First-principles data

HSE06-D3(BJ)//r2SCAN+rVV10 with a CCSD(T) cluster correction predicts that the etch step (*O)2(*SiF)SiF + HF(g) → (*O)2SiF2 + *SiHF (HF breaking the Si-Si dimer bond; O inserted in two of its back bonds) on fluorine-passivated Si(100)-2×1 surface with one fluorine atom on each dimer atom (lateral cell size: 1.18 nm²) (remark: not checked against measurements) has a pre-reaction adsorption energy (negative = favorable) of -0.23 eV and an energy of the product state with respect to the non-interacting reactants of -2.08 eV.

HSE06-D3(BJ)//r2SCAN+rVV10 with a ωB97M-V cluster correction gives the reaction O-H* + SiH2(NHtBu)2 → O-SiH(NHtBu)2* + H2 (first ligand exchange) on (101) surface of α-cristobalite SiO2 with 4.9 Q³ silanols per nm² (computational cell spanning 1.63 nm^2) (remark: not checked against measurements) an adsorption energy prior to reaction (negative values indicate binding) of -1.21 eV, a ΔE_rxn (separated reactants → separated products) of -2.14 eV, a net energy change for adsorption plus surface reaction, starting from separated reactants and excluding product desorption of -2.20 eV and an E_des of the gas-phase product of 0.06 eV.